Calculated properties

* α-cristobalite SiO2(101) with 4.9 single silanols per nm², band of the rock of CH3 bonded to N (mixed with the antisymmetric deformation of CH3 bonded to N; the highest in wavenumber of 3 such; one mode per cell) at the reacting site before the step O-Hf(C5H5)(NMe2)(OH)* + H2O → O-Hf(C5H5)(OH)2* + HNMe2 (earlier: HfCp(NMe2)3 binds at O-H and loses NMe2 as HNMe2, then H2O replaces the grafted group's NMe2 with OH, releasing HNMe2), 1.6 nm² cell: rev-vdW-DF2 (remark: such values missed their lab check in r2SCAN+rVV10) harmonic vibrational frequency 1234 cm⁻¹